First-principles data

Q: What does r2SCAN on r2SCAN+rVV10 geometries give for a C atom (in C9H24HfN3; bonded to 2 H, N and C; one of 3 alike) of the adsorbed product of the step Ge-H* + Hf(NEtMe)4 → Ge-Hf(NEtMe)3* + HNEtMe on (2×1)-reconstructed Ge(100) surface with each dimer atom capped by one H (surface concentration Γ = 0.78 nm⁻²) (remark: the product may have lower forms)?
A: The Bader charge on C in the ground state is 0.43 e, the q$_{Bader}$(C) with the core hole (hole charge included) is -0.71 e, the Bader electron gain ΔN of the adsorbate in response to core ionization (overestimates the transferred charge) is 0.15 and the initial-state C 1s CLS range over like atoms (max − min) is 0.06 eV.

Task: estimate the ωB97M-V/SMD//B3LYP-D4 result for the third transition state in the aqueous cleavage of the Sn-O bond of Sn(CH3)(OH)2-OSn(OH)2CH3 (a cluster model of a tin-oxo resist) by H2PO4⁻ (3 further explicit waters, etchant at 1 mol/L, a path on which the metal first binds the new group; at this point: Sn-O breaks).
Answer: Wiberg bond index (WBI) for the Sn-O bond to the departing group 0.05, intrinsic atomic orbital (IAO) charge on the Sn center 1.84 e and partial charge on the leaving oxygen from intrinsic atomic orbital analysis -0.93 e

Task: estimate the scalar-relativistic r2SCAN result for the Ru–Pb pair (neutral atoms, isolated) (lowest-energy electronic solution found, vs. two non-interacting atoms) (remark: not checked against measurements; lacks spin-orbit coupling, which matters here).
Answer: V(r = 1.8 Å) 7.702 eV, V(r = 2 Å) 1.061 eV, V(r = 2.2 Å) -1.615 eV and V(r = 2.4 Å) -2.468 eV

Task: estimate the r2SCAN+rVV10 result for the reaction aniline → NHPh* + H* (dissociative adsorption) on clean (110) surface of W (surface supercell of 1.13 nm²) (remark: not checked against measurements).
Answer: adsorption energy prior to reaction, negative for binding -3.68 eV, energy of the product relative to the separated reactants -3.82 eV and E$_{rxn}$ at the most stable site found (product vs. separated reactants) -4.29 eV

Task: estimate the RPBE//r2SCAN+rVV10 result for the reaction PH3(g) → PH2* + H* (dissociative adsorption) at the two atoms of one dimer (bare Si and bare Si) on Cl-terminated Si(001)-(2×1) except at the reaction site (surface supercell of 2.36 nm²) (remark: r2SCAN+rVV10 missed its lab check on barriers).
Answer: E$_{a}$ from the adsorbed state 0.64 eV, energy of the transition state above the separated reactants -0.18 eV and activation energy of the reverse reaction 1.65 eV

Q: What does PBEsol on rescaled r2SCAN geometries give for a self-supporting film (orientation (001), thickness 0.64 nm) of Al$_{3}$Ti [I4/mmm] (D022 structure, 3 atomic layers, both faces Al-terminated, 300 K, current along [010]) (remark: not checked against measurements)?
A: The G$_{ball}$/W is 5.00 G₀/nm, the ballistic conductance per unit cross-sectional area is 0.604 ×10¹⁵ S/m², the ratio of ballistic conductance per cross-sectional area to that of the bulk is 1.10 and the conductivity normalised by its bulk value at the same constant τ is 1.02.

Q: What does HSE06 give for missing O atom with F added, near the boundary of amorphous SiO$_{2}$ on amorphous InGaZnO$_{4}$ (model 2) (within non-crystalline InGaZnO$_{4}$, 3.2 Å from interface no. 1) (remark: one site in one model; a nearby site is lower; a lower state of another sort isn't counted; a lower structure may be missing; includes a wider rearrangement of the stack; not checked against measurements)?
A: The binding energy (positive if bound) relative to interstitial F 7.0 Å into the amorphous InGaZnO$_{4}$, Fermi level at the VBM of amorphous InGaZnO$_{4}$ is 0.40 eV and the F dissociation energy to interstitial F 7.0 Å into a-InGaZnO$_{4}$, E$_{F}$ at mid-gap of a-InGaZnO$_{4}$ is 3.48 eV.

Q: What does RPBE//rev-vdW-DF2 give for the reaction CH2OH* → CH2* + OH* on Si-terminated NiSi2(111)?
A: The activation barrier relative to the adsorbed reactant is 0.95 eV.

Q: What does PBEsol give for monoclinic (P21/c) ZrO2 with La on 6.25% of the cation sites, Gd on 6.25% of the cation sites and compensating vacancies on 3.12% of the O sites (stress-free, one quasi-random Zr28La2Gd2O62 cell) (remark: not checked against measurements; the polar phase is strongly distorted)?
A: The relative energy (polar Pca2_1 phase = 0) is -14.3 meV per formula unit.

Q: What does DD-RSH-CAM give for a Na-on-Zr substitution (NaZr) in HfZrO$_{4}$ [P$\bar{1}$] (atomically ordered alloy) (remark: a further charge may be stable)?
A: The max. stable charge state q is 1 e and the lowest charge state that is stable is -3 e.

Q: What does r2SCAN give for P substituting for Al at the Σ7 (321)[-111] symmetric tilt grain boundary in CsCl-type NiAl (one solute atom per 0.92 nm²) (remark: not checked against measurements)?
A: The minimum segregation energy over all sites, relative to a substitutional site in bulk NiAl (negative if bound) is -1.02 eV.

Q: What does HSE06 on r2SCAN geometries give for an O atom (bonded to 4 In; 3.27 Å from the defect) at an O vacancy (charge 0; the missing O was bonded to 2 In and 2 Zn; nearest metals In at 1.4 Å, Zn at 2.0 Å, Zn at 2.0 Å, Zn at 3.3 Å and Ga at 3.3 Å) in a-InGaZnO$_{4}$ (cooling rate 270 K/ps) (remark: such values missed their lab check; a learned potential made the glass; the structure isn't a minimum in HSE06; includes a lasting rearrangement of the glass)?
A: The ¹⁷O NMR quadrupolar coupling parameter C_Q is 1.59 MHz.

Q: What does r2SCAN-D4//ωB97X-D3(BJ) give for the gas-phase EI fragmentation pathway PF$_{4}$ + e⁻ → PF$_{3}$ + F⁺ + 2e⁻ (remark: not checked against measurements)?
A: The thermochemical threshold at 0 K is 20.24 eV.

Task: estimate the PBE0-D3(BJ)//ωB97X-D3(BJ) result for the reactant complex of the gas-phase protolysis MoOCl4 + (CH3)3CNH2 → MoO((CH3)3CNH)Cl3 + HCl (S = 0) (remark: not checked against measurements).
Answer: enthalpy change from the free reactants at 298 K -89.3 kJ mol⁻¹

Q: What does transition-state theory on rev-vdW-DF2//r2SCAN+rVV10 give for the reaction MoOF4 → MoOF3* + F* at a full inhibitor layer of bis(dimethylamino)dimethylsilane (bound by SiMe2(NMe2)2 → SiC4H12N* + C2H6N*; 1.1 per nm²) on clean (100) surface of TiN (cell footprint 1.78 nm², gas pressure set to 10 Pa) (remark: not checked against measurements; its electronic state is in doubt; the product can fall back, so it assumes a further step that takes 1 s; with estimated vibrations)?
A: The log10 of the net rate per site in s⁻¹ at 250 °C, ignoring competing reactions is -3.1, the log10 of the net rate per site in s⁻¹ at 400 °C, ignoring competing reactions is -2.3 and the log10 of the net rate per site in s⁻¹ at 550 °C, ignoring competing reactions is -1.8.

Q: What does ωB97M-V//ωB97X-D3(BJ) give for the fragmentation of gaseous TaO(OH)$_{2}$⁺ to Ta(OH)$_{2}$⁺ and a neutral O atom (remark: not checked against measurements; a ground state's spin is unsure)?
A: The dissociation energy D_0 is 6.94 eV.

Task: estimate the r2SCAN ΔSCF on r2SCAN+rVV10 geometries result for a C atom (in C2H6ClSi; bonded to 3 H and Si; one of 2 alike) of reacted SiMe2Cl2 (split into C2H6ClSi (on O) and Cl (with no bond to the surface)) on amorphous Al2O3 with 7.2 OH per nm² (coverage 0.90 per nm²) (remark: not checked against measurements; one small patch, and a learned potential made the glass; the surface is metastable, as it has a lower form; other products may be lower).
Answer: core-level C 1s binding-energy shift (relative to C bonded to 3 H and Si in gaseous SiMe2Cl2) -1.37 eV, initial-state part of the C 1s shift (relative to C bonded to 3 H and Si in gaseous SiMe2Cl2) -0.50 eV and final-state (screening) part of the C 1s shift (relative to C bonded to 3 H and Si in gaseous SiMe2Cl2) -0.87 eV

Task: estimate the HSE06 on r2SCAN geometries result for an O atom (bonded to 1 In and 3 Zn at 1.91 to 2.35 Å) in amorphous In-Ga-Zn-O (In:Ga:Zn = 5:1:3) (quenched structure 2, no defects) (remark: such values missed their lab check; a learned potential made the glass).
Answer: ¹⁷O NMR quadrupolar coupling parameter C_Q -1.77 MHz

Task: estimate the RPBE//rev-vdW-DF2 result for the reaction C6H6* → cyclo[CCHCHCHCHCH]* + H* on Ru/Si-terminated CsCl-type RuSi(110) (remark: the barrier may be too low, as DFT didn't follow the whole path).
Answer: transition-state energy relative to the gas-phase reactant 1.57 eV

Task: estimate the LAK on r2SCAN geometries result for an O atom (bonded to 2 In and 2 Ga at 1.95 to 2.28 Å) in amorphous In-Ga-Zn-O (In:Ga:Zn = 4:1:1) (quenched structure 1, no defects) (remark: such values missed their lab check; a learned potential made the glass).
Answer: ¹⁷O NMR quadrupolar coupling parameter C_Q 1.93 MHz

Task: estimate the PBEsol on HSE06 geometries result for a Si dangling bond (backed by two Si and one O) (charge 0; spin moment 1 μB; 0.5 Å into the Si from the Si/SiO2 interface at the channel's upper face; nearest its centre are Si at 0.0 Å, O at 1.7 Å and Si at 2.3 Å) in a stack of HfO$_{2}$/SiO$_{2}$ doped with La on (001)-oriented Si (remark: atoms' shifts narrowly missed their lab check; one small model of the interface).
Answer: mean initial-state Si 2p core-level shift (CLS) in binding energy due to the defect for 2 atoms at 4.2 Å from its centre 0.00 eV

Task: estimate the B2GP-PLYP-D3(BJ)//ωB97X-D3(BJ) result for the gas-phase dissociative ionization e⁻ + SbMe2(NCO) → SbMe(NCO) + CH3⁺ + 2 e⁻ (remark: not checked against measurements).
Answer: thermochemical threshold at 0 K 12.24 eV

Task: estimate the RPBE result for the FCC Rh grain boundary (Σ9, asymmetric tilt, axis [1$\bar{1}$0], planes (771)/($\bar{5}$$\bar{5}$7)) (remark: the same calculation in r2SCAN missed its lab check).
Answer: GB energy 1.163 J/m^2

Task: estimate the RPBE ΔSCF on r2SCAN+rVV10 geometries result for an N atom (in C3H11AlN; bonded to 3 C and Al) of reacted AlH3(NMe3) (split into C3H11AlN (on Cu) and H (on Cu)) on bare Cu(111) (coverage 1.14 per nm²) (remark: not checked against measurements; other products may be lower; the hole is probably overscreened in this small cell).
Answer: core-level N 1s binding-energy shift (relative to N bonded to 3 C and Al in gaseous AlH3(NMe3), after adding the adsorbate-free surface's work function) -0.45 eV